Computed values

| Crystal | Case | Functional | Remark | Result |
|---|---|---|---|---|
| HCN adsorbed on Si-terminated tetragonal MoSi2(112) precovered with 16.9 Si per nm² | 1.24 nm² cell | RPBE//rev-vdW-DF2 | the same calculation in rev-vdW-DF2 missed its lab check on clean surfaces; the surface itself rearranges; the layer rearranges into a lower form than its reference; the layer has a lower arrangement that the search missed | energy of adsorption (negative = exothermic) -1.27 eV; adsorption energy penalty vs. the clean surface (positive = weaker binding) -0.38 eV |
| Mo(C6H6)2 adsorbed on α-cristobalite SiO2(101) with 2.4 OSiMe3 and 2.4 OH per nm² | coverage 0.61 per nm², intact | r²SCAN+rVV10 | not checked against measurements; one of several forms of this termination | adsorption energy, defined as E(adsorbate/surface) − E(surface) − E(free adsorbate) -0.53 eV |
| AlMe3 adsorbed on fluorinated monoclinic HfO2(-111), with 18.3 F per nm² | coverage 0.76 per nm², intact | ωB97M-V//r²SCAN+rVV10 | not checked against measurements; partly dissociated, with a bond stretched by over 18%; counts from the monomer, though the vapour can be largely dimers; the surface is metastable, as it has a lower form; at best metastable, as a reacted form is lower in r2SCAN+rVV10; a bond of the surface opens | adsorption energy, defined as E(adsorbate/surface) − E(surface) − E(free adsorbate) -0.98 eV |
| CF3COOH/Si(111):H, with each top-layer Si bonded to a single H | undissociated, 0.87 molecules/nm² | RPBE-D3//r²SCAN+rVV10 | not checked against measurements; at best metastable, as a reacted form is lower in r2SCAN+rVV10 | adsorption energy, defined as E(adsorbate/surface) − E(surface) − E(free adsorbate) -0.21 eV |
| H2O on an a-Al2O3 slab with a surface density of 7.2 F per nm² | undissociated, 0.90 molecules/nm² | rev-vdW-DF2//r²SCAN+rVV10 | not checked against measurements; one small patch, and a learned potential made the glass; the surface is metastable, as it has a lower form; a bond of the surface opens | adsorption energy, defined as E(adsorbate/surface) − E(surface) − E(free adsorbate) -1.27 eV |
| HfCp(NMe2)3 adsorbed on bare Ru(0001) | undissociated, 0.99 molecules/nm² | r²SCAN+rVV10 | this method missed its lab check | adsorption energy, defined as E(adsorbate/surface) − E(surface) − E(free adsorbate) -3.46 eV |
| methanol on clean Mo(110) | undissociated, 0.89 molecules/nm² | RPA@PBEsol//r²SCAN+rVV10 | not checked against measurements; at best metastable, as a reacted form is lower in r2SCAN+rVV10 | adsorption energy, defined as E(adsorbate/surface) − E(surface) − E(free adsorbate) -0.73 eV |